Crystal  Symmetry  Functional  Theoretical minimum direct band gap [eV]
monoclinic Al<sub>3</sub>GaPSb<sub>3</sub>  Cm  PBEsol  0.377